Task: estimate the PBEsol result for an atomic H adsorbate on the (111)-oriented surface of Co [Fm-3m] ((332) vicinal, no reconstruction, B step close-packed with triangular microfacet, terrace 11.3 Å, θ = 1 H per 7.3 Å of step, step-bound H, Co coordination 2 (step foot), 1 (terrace), 1 (step edge)).
Answer: local magnetic moment on H 0.0 μ_B